First-principles data

Formula & Space group & Theory & Calculated E_g [eV] \\
\hline
NiLiF3 & R-3 & r2SCAN+U & 5.19 \\